First-principles data

Formula  Space group  System  Method  Lowest optical phonon at the zone centre (negative if imaginary) [cm⁻¹]
ordered Si0.5Ge0.5O2  Cmmm  -  PBEsol  181.6
Cd3In  Pm-3m  +2.4% biaxial strain in the (001) plane, other dimensions held  WC  53.17